Pb2SSe (C2/m), -3% biaxial strain in the (001) plane, other dimensions held
functional: r²SCAN
total energy per atom referenced to zero strain: 23.54 meV/atom
mean in-plane stress (negative in compression): -4.846 GPa

CdO (R3m, no. 160), -2% uniaxial strain parallel to [0001]
functional: GGA-PBEsol
total energy per atom referenced to zero strain: 1.002 meV/atom
longitudinal stress in uniaxial tension (+) or compression (−): -1.024 GPa

Sb4Se4BrCl3 (P3m1, no. 156), -3.6% uniaxial strain parallel to [1-100]
functional: r²SCAN+D3(BJ)
total energy per atom referenced to zero strain: 5.167 meV/atom
longitudinal stress in uniaxial tension (+) or compression (−): -1.433 GPa

SnGe5N8 (F-43m), -0.8% biaxial strain in the (001) plane
functional: GGA-PBEsol
total energy per atom referenced to zero strain: 1.413 meV/atom
mean in-plane stress (negative in compression): -2.717 GPa

SrAl2Te4 (I422, no. 97), under biaxial strain of -1.5% in the (001) plane
functional: WC
total energy per atom referenced to zero strain: 2.621 meV/atom
mean in-plane stress (negative in compression): -0.875 GPa

Li3NbS3Te (R3m, no. 160), +2% biaxial (0001) strain at constant perpendicular cell length
functional: GGA-PBEsol
total energy per atom referenced to zero strain: 1.727 meV/atom
mean in-plane stress (negative in compression): 0.467 GPa

Sn2GeSe3 (P3m1, no. 156), under biaxial strain of +1.6% in the (11-20) plane
functional: MACE-MPA-0 (machine-learned potential)
remark: doubtful
total energy per atom referenced to zero strain: 2.352 meV/atom
mean in-plane stress (negative in compression): 0.691 GPa

CsSnGaF6 (P1, no. 1), -2.4% uniaxial strain parallel to [001]
functional: GGA-PBEsol
total energy per atom referenced to zero strain: 0.465 meV/atom
longitudinal stress in uniaxial tension (+) or compression (−): -0.331 GPa

Cd4SSeTe2 (R3m, no. 160), under biaxial strain of -0.5% in the (0001) plane
functional: GGA-PBEsol
total energy per atom referenced to zero strain: 0.371 meV/atom
mean in-plane stress (negative in compression): -0.391 GPa

LuScB2O6 (R-3, no. 148), +0.5% uniaxial strain parallel to [0001]
functional: r²SCAN
total energy per atom referenced to zero strain: 0.117 meV/atom
longitudinal stress in uniaxial tension (+) or compression (−): 0.705 GPa

BaYCuSe3 (Cmcm, no. 63), -3% biaxial (001) strain at constant perpendicular cell length
functional: PET-MAD-S 1.6 (machine-learned potential)
total energy per atom referenced to zero strain: 18.54 meV/atom
mean in-plane stress (negative in compression): -4.082 GPa

Lu2Al2GaN5 (R-3m, no. 166), -2.4% uniaxial strain parallel to [1-100]
functional: PET-OMAD-S (machine-learned potential)
total energy per atom referenced to zero strain: 7.898 meV/atom
longitudinal stress in uniaxial tension (+) or compression (−): -10.18 GPa

CsRbLi2I4 (Imm2, no. 44), under biaxial strain of +1% in the (100) plane
functional: GGA-PBEsol
total energy per atom referenced to zero strain: 0.563 meV/atom
mean in-plane stress (negative in compression): 0.225 GPa

zincblende SiGe, under biaxial strain of +1.2% in the (111) plane
functional: GFN1-xTB (tight binding)
total energy per atom referenced to zero strain: 3.139 meV/atom
mean in-plane stress (negative in compression): 1.788 GPa

MgZnPb2As4 (I-4, no. 82), +2.4% strain along the [100] axis, no transverse cell relaxation
functional: GGA-PBEsol
total energy per atom referenced to zero strain: 3.135 meV/atom
longitudinal stress in uniaxial tension (+) or compression (−): 1.511 GPa

Hg3ZnSeTe3 (Pmm2, no. 25), under biaxial strain of +2.4% in the (001) plane
functional: r²SCAN
total energy per atom referenced to zero strain: 4.537 meV/atom
mean in-plane stress (negative in compression): 0.917 GPa

SnSi6C (P-42m, no. 111), +2.4% biaxial (001) strain at constant perpendicular cell length
functional: MACE-MPA-0 (machine-learned potential)
total energy per atom referenced to zero strain: 10.89 meV/atom
mean in-plane stress (negative in compression): 3.644 GPa

Sc2O2S (P-3m1, no. 164), under biaxial strain of -1.5% in the (0001) plane
functional: GGA-PBEsol
total energy per atom referenced to zero strain: 5.562 meV/atom
mean in-plane stress (negative in compression): -4.405 GPa

CdSiBi2 (I-42d, no. 122), +1% uniaxial strain parallel to [100]
functional: GGA-PBEsol
total energy per atom referenced to zero strain: 0.328 meV/atom
longitudinal stress in uniaxial tension (+) or compression (−): 0.321 GPa

CdHgSeTe (Pm), -0.8% uniaxial strain along [001]
functional: Stillinger-Weber (force field)
total energy per atom referenced to zero strain: 0.321 meV/atom
longitudinal stress in uniaxial tension (+) or compression (−): -0.417 GPa

wurtzite BeTe (P63mc), +2.4% biaxial strain in the (0001) plane, other dimensions held
functional: r²SCAN
total energy per atom referenced to zero strain: 11.86 meV/atom
mean in-plane stress (negative in compression): 3.326 GPa

ScGaAl2N4 (Cmmm), -1.2% uniaxial strain along [100]
functional: PET-OMat-S (machine-learned potential)
total energy per atom referenced to zero strain: 1.524 meV/atom
longitudinal stress in uniaxial tension (+) or compression (−): -4.311 GPa

La4SnSe3 (I4/mmm, no. 139), -0.8% uniaxial strain parallel to [100]
functional: MACE-MPA-0 (machine-learned potential)
total energy per atom referenced to zero strain: 0.857 meV/atom
longitudinal stress in uniaxial tension (+) or compression (−): -1.148 GPa

α′-Ag3In (Pm-3m), -0.5% uniaxial strain along [111]
functional: r²SCAN
remark: doubtful: the k-mesh, or the interpolation on it, may be too coarse
total energy per atom referenced to zero strain: -0.022 meV/atom
longitudinal stress in uniaxial tension (+) or compression (−): -0.135 GPa

Ra2LaMoO6 (Fm-3m, no. 225), under biaxial strain of -1.5% in the (001) plane
functional: PET-MAD-S 1.6 (machine-learned potential)
total energy per atom referenced to zero strain: 10.38 meV/atom
mean in-plane stress (negative in compression): -4.369 GPa

alpha-PbO2-type GeO2 (Pbcn), +4.5% shear strain between [010] and [100]
functional: r²SCAN
total energy per atom referenced to zero strain: 10.22 meV/atom
shear stress component: 7.917 GPa

Ba2ZrPbO6 (Fm-3m, no. 225), -1% uniaxial strain parallel to [111]
functional: PET-MAD-S 1.6 (machine-learned potential)
total energy per atom referenced to zero strain: 0.966 meV/atom
longitudinal stress in uniaxial tension (+) or compression (−): -2.012 GPa

CsSnH (Ama2, no. 40), shear strain of +2.25% between the [010] and [100] directions
functional: GGA-PBEsol
total energy per atom referenced to zero strain: 0.115 meV/atom
shear stress component: 0.051 GPa

NaBaSF (P4/nmm, no. 129), +3.6% strain along the [001] axis, no transverse cell relaxation
functional: TM
total energy per atom referenced to zero strain: 5.117 meV/atom
longitudinal stress in uniaxial tension (+) or compression (−): 2.251 GPa

K2NaLiSSe (Pmm2), +1% biaxial strain in the (100) plane, other dimensions held
functional: PET-MAD-S 1.6+D3(BJ) (machine-learned potential)
total energy per atom referenced to zero strain: 0.980 meV/atom
mean in-plane stress (negative in compression): 0.627 GPa

Cd2HgZnSe3S (Pmm2, no. 25), under biaxial strain of -2.4% in the (001) plane
functional: PET-MAD-S 1.6 (machine-learned potential)
total energy per atom referenced to zero strain: 5.035 meV/atom
mean in-plane stress (negative in compression): -1.307 GPa

In4AlP4Sb (Imm2, no. 44), +1.5% uniaxial strain parallel to [010]
functional: r²SCAN
total energy per atom referenced to zero strain: 1.642 meV/atom
longitudinal stress in uniaxial tension (+) or compression (−): 1.330 GPa